When the open [11-2] step on the (111) surface of nickel in No. 225 (non-reconstructed (465) vicinal slab, 1 ML step height, 12.2 Å terrace width) is calculated with r2SCAN+rVV10 on rescaled PBEsol geometries (remark: this method missed its lab check), the energy to form one repeat length of step edge is 887 meV and the step energy per unit length is 208.7 meV/Å. We ran LDA on rescaled PBEsol geometries on the [010] step on the (100) surface of cobalt in No. 225 (non-reconstructed (301) vicinal slab, 1 ML step height, 5.2 Å terrace width) (remark: the same calculation in r2SCAN+rVV10 missed its lab check) and found that its energy to form one repeat length of step edge is 414 meV and its step energy per unit length is 120.7 meV/Å. We ran DFT-PBEsol on the open step along [11-2] on the (111) surface of NiSi2 (fluorite structure, unreconstructed, terrace ending in a whole Si-Ni-Si layer, one layer high, from the vicinal (597) surface with terraces 13.3 Å wide, lowest-energy edge termination in PBEsol at midway chemical potentials, whose least coordinated atom is Si with 5 neighbours, stoichiometric) (remark: the same calculation in r2SCAN+rVV10 missed its lab check) and found that its energy to form one repeat length of step edge is 1109 meV and its step energy per unit length is 168.0 meV/Å.